First-principles data

compound, case, theory, remark, result
chlorine-passivated Ge(100)-2×1 surface with one chlorine atom on each dimer atom, "etch step (*Ge)GeCl3 + HF(g) → *GeH + GeCl3F(g) (HF breaking the last Ge-Ge back bond; once the site has reacted with 2 Cl2), 1.28 nm² cell", r2SCAN+rVV10, "includes the strain of a crowded layer; its k-points omit Γ, so the gap may be too wide; may include the relief of strain in an etched pit", position of the slab's highest occupied electronic level after the step and loss of any gaseous product (vacuum level set to zero) -6.46 eV; vacuum-referenced energy of the slab's lowest unoccupied state after reaction and desorption of any volatile product -5.02 eV
H-terminated 4H-SiC(0001) (one H per surface Si atom), "etch step (*C)2Si(OH)2 + H2O(g) + H2O(g) → (*C)Si(OH)3 + *CH + H2O(g) (H2O breaking the Si-C back bond, with a second H2O as the proton's relay; once the site has reacted with 1 H2O), 0.98 nm² cell", r2SCAN+rVV10, on the hexagonally stacked one of this polytype's two terraces, "highest occupied level of the slab relative to the vacuum level before reaction -5.89 eV; E_LUMO (slab, before reaction, vs. vacuum) -3.11 eV; position of the slab's highest occupied electronic level after the step and loss of any gaseous product (vacuum level set to zero) -5.64 eV; vacuum-referenced energy of the slab's lowest unoccupied state after reaction and desorption of any volatile product -2.83 eV"